DFT results

LaSc$_{0.75}$Y$_{0.25}$O$_{3}$/CaZrO$_{3}$ heterojunction, pseudomorphic on SrZr$_{0.25}$Sn$_{0.75}$O$_{3}$(001) by a dielectric-dependent hybrid+SOC (remark: this method failed a lab check: barrier for electrons) -> conduction-band offset (second layer minus the first layer) -0.678 eV
AlGaN (Al fraction 0.0625)/AlGaN (Al fraction 0.9375) heterojunction, pseudomorphic on AlN(0001) by HSE06+SOC -> conduction-band offset (second layer minus the first layer) 1.215 eV, computed band gap E$_{g}$ of the first layer 3.453 eV, computed band gap E$_{g}$ of the second layer 5.474 eV
β-(Al$_{0.125}$Ga$_{0.875}$)$_{2}$O$_{3}$/β-AlIn$_{0.25}$Ga$_{0.75}$O$_{3}$ heterojunction, pseudomorphic on β-AlIn$_{0.25}$Ga$_{0.75}$O$_{3}$(−201) by a dielectric-dependent hybrid+SOC -> conduction-band offset (second layer minus the first layer) 0.472 eV, computed band gap E$_{g}$ of the first layer 5.293 eV, computed band gap E$_{g}$ of the second layer 5.769 eV
GaAs/In0.125Al0.875As0.875P0.125 on GaAs(001) by HSE06+SOC -> conduction-band offset (second layer minus the first layer) 0.100 eV, valence-band offset (first layer minus the second layer) 0.500 eV, computed band gap E$_{g}$ of the first layer 1.304 eV, computed band gap E$_{g}$ of the second layer 1.904 eV
β-(Al$_{0.25}$Ga$_{0.75}$)$_{2}$O$_{3}$/β-AlIn$_{0.25}$Ga$_{0.75}$O$_{3}$ heterojunction, pseudomorphic on β-Ga$_{2}$O$_{3}$(001) by a dielectric-dependent hybrid+SOC -> conduction-band offset (second layer minus the first layer) 0.166 eV, computed band gap E$_{g}$ of the first layer 5.391 eV, computed band gap E$_{g}$ of the second layer 5.706 eV
Al$_{0.5625}$Ga$_{0.4375}$As$_{0.75}$P$_{0.25}$/Al$_{0.6875}$Ga$_{0.3125}$As$_{0.5625}$P$_{0.4375}$ heterojunction, pseudomorphic on AlAs$_{0.875}$P$_{0.125}$(001) by HSE06+SOC -> conduction-band offset (second layer minus the first layer) -0.155 eV, valence-band offset (first layer minus the second layer) 0.139 eV, computed band gap E$_{g}$ of the first layer 1.924 eV, computed band gap E$_{g}$ of the second layer 1.908 eV
In$_{0.625}$Ga$_{0.375}$As$_{0.5625}$Sb$_{0.4375}$/InAs heterojunction, pseudomorphic on GaSb(001) by HSE06+SOC -> conduction-band offset (second layer minus the first layer) -0.286 eV, valence-band offset (first layer minus the second layer) 0.341 eV, computed band gap E$_{g}$ of the first layer 0.207 eV, computed band gap E$_{g}$ of the second layer 0.263 eV
In0.375Al0.625As0.5Sb0.5/GaAs0.125Sb0.875 on InAs(001) by HSE06+SOC -> conduction-band offset (second layer minus the first layer) -0.274 eV, valence-band offset (first layer minus the second layer) -0.465 eV, computed band gap E$_{g}$ of the first layer 1.226 eV, computed band gap E$_{g}$ of the second layer 0.487 eV
GaN/InGaN (In fraction 0.375) heterojunction, pseudomorphic on ZnO(0001) by HSE06+SOC -> conduction-band offset (second layer minus the first layer) -0.867 eV, computed band gap E$_{g}$ of the first layer 3.036 eV, computed band gap E$_{g}$ of the second layer 1.871 eV
InGaP (In fraction 0.1875)/AlAsP (P fraction 0.4375) heterojunction, pseudomorphic on GaAs(001) by HSE06+SOC -> conduction-band offset (second layer minus the first layer) -0.285 eV, valence-band offset (first layer minus the second layer) 0.350 eV, computed band gap E$_{g}$ of the first layer 1.849 eV, computed band gap E$_{g}$ of the second layer 1.914 eV
Al$_{0.8125}$Ga$_{0.1875}$As$_{0.9375}$P$_{0.0625}$/AlAs heterojunction, pseudomorphic on GaAs(001) by HSE06+SOC -> conduction-band offset (second layer minus the first layer) -0.093 eV, valence-band offset (first layer minus the second layer) 0.080 eV, computed band gap E$_{g}$ of the first layer 1.984 eV, computed band gap E$_{g}$ of the second layer 1.971 eV
GaSb/In$_{0.0625}$Al$_{0.0625}$Ga$_{0.875}$Sb heterojunction, pseudomorphic on GaSb(110) by HSE06+SOC -> conduction-band offset (second layer minus the first layer) 0.006 eV, valence-band offset (first layer minus the second layer) -0.006 eV, computed band gap E$_{g}$ of the first layer 0.593 eV, computed band gap E$_{g}$ of the second layer 0.593 eV